Computed values

formula, functional, remark, result
Hf₀.₄₈Si₀.₃₅Al₀.₁₇O₁.₉₁₅ glass, r2SCAN+rVV10, a learned potential made the glass, isochoric specific heat capacity from harmonic phonons at 100 K 0.146 J/g·K; isochoric specific heat capacity from harmonic phonons at 150 K 0.223 J/g·K; isochoric specific heat capacity from harmonic phonons at 200 K 0.287 J/g·K; isochoric specific heat capacity from harmonic phonons at 250 K 0.338 J/g·K; isochoric specific heat capacity from harmonic phonons at 300 K 0.378 J/g·K; isochoric specific heat capacity from harmonic phonons at 400 K 0.435 J/g·K
Si₀.₆₂Al₀.₂₆Li₀.₁₂O₁.₆₉ glass, r2SCAN+rVV10, a learned potential made the glass, isochoric specific heat capacity from harmonic phonons at 100 K 0.272 J/g·K; isochoric specific heat capacity from harmonic phonons at 150 K 0.436 J/g·K; isochoric specific heat capacity from harmonic phonons at 200 K 0.575 J/g·K; isochoric specific heat capacity from harmonic phonons at 250 K 0.691 J/g·K; isochoric specific heat capacity from harmonic phonons at 300 K 0.786 J/g·K; isochoric specific heat capacity from harmonic phonons at 400 K 0.929 J/g·K
Al₀.₄₂Si₀.₄Hf₀.₁₈O₁.₇₉ glass, r²SCAN, a learned potential made the glass, zero-frequency dielectric constant 7.459
amorphous Si65Zr20Al15 oxide, r2SCAN+rVV10, a learned potential made the glass, density (d) 2.865 g cm⁻³; Young's modulus 73.104 GPa; cation coordination number (mean) 4.333; average bond distance 1.761 angstrom; formation energy relative to the pure elements -3.087 eV atom⁻¹